{"compound": "c-[C(CH2)CHCHCHCH]* + O* → c-[C(CH2)CCHCHCH]* + OH* on Pt(111)", "method": "rev-vdW-DF2", "remark": "not checked against measurements", "ΔE_rxn (species adsorbed separately) [eV]": 0.86}
{"compound": "monoclinic zirconium(IV) oxide", "system": "Nb_Zr–H_i center, charge 0, C1 symmetry, local vibrational mode: the highest of 3, mainly a stretch of Nb-H", "method": "HSE06 at r2SCAN's lattice", "harmonic vibrational wavenumber [1/cm]": 1968}
{"compound": "bare (100)-oriented silicon surface with asymmetric dimers in a primitive (2×2) pattern", "system": "surface Si atom (bonded to 3 Si, and to O of the adsorbate; 0.5 Å below the adsorbate-free surface's top heavy atom) beside intact adsorbed Cr(CO)6, adsorbate coverage of 0.85 per nm²", "method": "r2SCAN+rVV10", "d_min(Si–Si) [Å]": 2.33, "max. Si-Si bond distance [Å]": 2.35, "r(Si_surf–O_ads) [Å]": 1.83}
{"compound": "TiNI3* → TiNI2* + I* on N/Ti-terminated TiN(100)", "method": "harmonic transition-state theory on optB88-vdW//rev-vdW-DF2", "remark": "the same calculation in rev-vdW-DF2 missed its lab check on barriers", "200 °C forward rate constant, log10(k/s⁻¹)": 9.3, "300 °C forward rate constant, log10(k/s⁻¹)": 9.8, "400 °C forward rate constant, log10(k/s⁻¹)": 10.2, "log10 of the site-normalized backward rate constant in s⁻¹ at unit coverages, 300 °C": 10.1}
{"compound": "Cl at the Mo/SiO2 coincidence phase boundary, (110) plane of Mo against the O-terminated (0001) plane of α-quartz SiO2", "system": "substituting for Mo 0.4 Å from the interface plane, towards the SiO2, one solute atom per 1.19 nm², matched at 17:6 surface cells, rotated by 4.7°, SiO2 strained by -0.9% and -4.3%", "method": "r²SCAN", "remark": "not checked against measurements; an idealized interface, with no sites tried inside the SiO2; the partner has distorted; the solute relaxes over 1 Å off that site", "solute segregation energy, referenced to a substitutional site in bulk Mo (negative values favour segregation) [eV]": -4.37}
{"compound": "interstitial H near the interface of orthorhombic Hf0.5Zr0.5O2(100) on amorphous Al2O3", "system": "2.5 Å into the amorphous Al2O3 from interface 2, bonded to 1 O at charge +1, bonded to 2 Al at charge -1", "method": "HSE06", "remark": "one site in one model; a metastable level; this method missed its lab check", "E(0/-1) − Ev, orthorhombic Hf0.5Zr0.5O2 [eV]": 1.82, "transition level below conduction band of orthorhombic Hf0.5Zr0.5O2 (0/-1) [eV]": 3.75, "Fermi level above the amorphous Al2O3 VBM at which charge states 0 and -1 have equal formation energy [eV]": 1.44, "conduction band minimum of amorphous Al2O3 minus the (0/-1) charge transition level [eV]": 4.00}
{"compound": "OH-terminated amorphous SiO2 (4.1 OH nm⁻²)", "system": "reaction [C2H3O2]* + Hf(NO3)4 → NO3* + [C2H3O2]Hf(NO3)3 at a full inhibitor layer of acetic acid (bound by AcOH + OH* → C2H3O2* + H2O; 3.4 per nm²), supercell area of 1.45 nm²", "method": "rev-vdW-DF2//r2SCAN+rVV10", "remark": "not checked against measurements; one patch of a glass that a learned potential made; the slab has a lower form", "E(adsorbed products) − E(separated reactants) [eV]": -0.69, "reaction energy between isolated reactants and isolated products [eV]": 0.27}
{"compound": "clean W(110)", "system": "surface W atom (bonded to 10 W, and to C and Ru of the adsorbate; 0.1 Å above the adsorbate-free surface's top heavy atom; one of 2 alike) beside intact adsorbed (2,4-dimethylpentadienyl)(ethylcyclopentadienyl)ruthenium, adsorbate coverage of 0.88 per nm²", "method": "r2SCAN ΔSCF on r2SCAN+rVV10 geometries", "remark": "its lab check passed, but had no case like this; partly dissociated, with a bond stretched by over 18%", "binding energy Eb of the tungsten 4f7/2 level with respect to the Fermi energy after calibration to one experimental line [eV]": 31.36, "EB(W 4f7/2) − EB(substrate W 4f7/2) [eV]": -0.03, "initial-state contribution to the W 4f7/2 core-level shift relative to the substrate peak [eV]": 0.11, "relaxation contribution to the W 4f7/2 chemical shift with respect to the substrate peak [eV]": -0.14}
{"compound": "interstitial C solute at an asymmetric Σ23 40.5° grain boundary in bcc Mo with (5 -14 3)/(-5 -13 6) boundary planes", "system": "rank 69 among 82 sites, lowest MLIP energy first, solute density 0.66 nm⁻²", "method": "PBEsol", "remark": "not checked against measurements", "solute segregation energy with respect to the most stable solute site in bulk Mo (negative for attraction) [eV]": -0.16}
{"compound": "Rh(111) with adsorbed CH2CHI", "method": "detailed balance with unit sticking on RPBE//rev-vdW-DF2", "remark": "the same calculation in rev-vdW-DF2 missed its lab check on binding energies; some starts fell apart, so it may be short-lived", "log10 of the desorption rate constant in s⁻¹ at 200 °C": 9.2, "log10 of the desorption rate constant in s⁻¹ at 300 °C": 10.6, "log10 of the desorption rate constant in s⁻¹ at 400 °C": 11.5}
{"compound": "gaseous Bi(SiH3)3", "system": "name: tris(silyl)bismuth", "method": "ωB97X-D3(BJ)", "E_ZPE [eV]": 2.064}
{"compound": "OH-terminated amorphous HfO2 (6.7 OH nm⁻²)", "system": "reaction O-H* + Hf(MeCp)2Me2 → O-Hf(MeCp)2Me* + CH4 (Hf(MeCp)2Me2 = dimethylbis(methylcyclopentadienyl)hafnium) at a full inhibitor layer of bis(dimethylamino)dimethylsilane (bound by SiMe2(NMe2)2 + H* → SiC4H12N* + C2H7N; 1.7 per nm²), less one molecule per cell,, supercell area of 1.19 nm²", "method": "optB88-vdW//r2SCAN+rVV10", "remark": "not checked against measurements; one patch of a glass that a learned potential made", "apparent activation energy relative to the separated reactants [eV]": -0.51, "activation energy from the adsorbed state [eV]": 1.05, "inhibitor-induced shift in transition-state energy (inhibited minus uninhibited surface, each at its best site) [eV]": 0.07, "E(adsorbed products) − E(separated reactants) [eV]": -2.52, "reaction energy between isolated reactants and isolated products [eV]": -2.17}
{"compound": "gas-phase dissociative ionization e⁻ + CoH(chd) → CoH⁺ + chd + 2 e⁻", "system": "chd: 1,3-cyclohexadiene", "method": "B2GP-PLYP-D3(BJ)//ωB97X-D3(BJ)", "remark": "not checked against measurements; spin-contaminated", "thermodynamic threshold energy at 0 K [eV]": 9.33}
{"compound": "gas-phase dissociative ionization e⁻ + SeCl(NHMe) → SeCl⁺ + NHMe + 2 e⁻", "method": "B2GP-PLYP-D3(BJ)//ωB97X-D3(BJ)", "remark": "not checked against measurements", "thermodynamic threshold energy at 0 K [eV]": 11.76}
{"compound": "hydrolytic Si–N scission by liquid H2O in a Si(NHSiH3)2(NH2)-NHSiH3 cluster representing silicon nitride", "system": "3 additional explicit water molecules, pure water, associative mechanism", "method": "r2SCAN-D4/SMD//B3LYP-D4", "remark": "this method missed its lab check", "relative Gibbs energy of the pre-reactive complex (25 °C, separated reactants as zero) [kJ mol⁻¹]": 7.6, "relative Gibbs energy of TS1 (Si-O formation, 25 °C, separated reactants taken as zero) [kJ mol⁻¹]": 74.7, "Gibbs free energy of the first intermediate (adduct) relative to the separated reactants at 25 °C [kJ mol⁻¹]": -4.1, "free energy of the second transition state (2 hydrogen transfers) with respect to the isolated reactants at 25 °C [kJ mol⁻¹]": 38.3, "second-intermediate free energy referenced to the free reactants (adduct, 25 °C) [kJ mol⁻¹]": 17.2, "product-complex free energy at 25 °C, referenced to the free reactants [kJ mol⁻¹]": -34.8}
{"compound": "an extra In atom in amorphous Al3O3N", "system": "Fermi level at mid-gap", "method": "HSE06 on r2SCAN geometries", "remark": "not checked against measurements; a learned potential made the glass", "most stable charge state [e]": 1}